crystal & case & method & remark & result \\
\hline
isolated slab of 4 cation layers cleaved from bulk rutile SnO$_{2}$ (P42/mnm) along the (101) plane & bare & one-shot HSE06 on r2SCAN+rVV10 orbitals and geometries & this method missed its lab check; the k-mesh can miss a band edge & IP (bulk VBM, average of both sides) 8.76 eV \\
non-crystalline In-Ga oxide of metal composition In:Ga = 1:5 & O atom (bonded to 3 Ga; 2.38 Å from the defect) at interstitial H (charge +1; as a hydroxyl; nearest metals Ga at 2.3 Å, Ga at 2.4 Å, Ga at 2.5 Å, Ga at 2.8 Å and Ga at 3.4 Å) & HSE06 on r2SCAN geometries & such values missed their lab check; a learned potential made the glass; includes a lasting rearrangement of the glass & NQCC C_Q for ¹⁷O 5.25 MHz \\
gas-phase dissociative electron attachment e⁻ + HtBu-amd → CH3C(NH)NC(CH3)3⁻ + tBu & parent molecule: N,N'-di-tert-butylacetamidine & ωB97M-V//ωB97X-D3(BJ) & not checked against measurements & thermodynamic threshold energy at 0 K 1.23 eV \\
(01$\bar{1}$2) facet of InF$_{3}$ & reaction In* + 3 F* + Sn(acac)2(g) → In vacancy + InF2(acac)(g) + SnF(acac)(g) at a top In atom (originally bonded to 6 F), 1.17 nm² cell & r2SCAN+rVV10 & this method missed its lab check on which materials etch & total reaction energy per atom removed 3.90 eV \\